Simulation summary

- Mo2TiWTe8 (Cm), point defect As_{Te} (site 2 of 4), substituted fraction x = 1/16: rVV10 DOS within ~0.4 eV of EF 0.419 states/eV per atom
- Nb3Ta2N5 (P-6m2), point defect C_{N} (next to 3 Nb and 3 Ta), 20% C-doped: r²SCAN DOS within ~0.4 eV of EF 0.264 states/eV per atom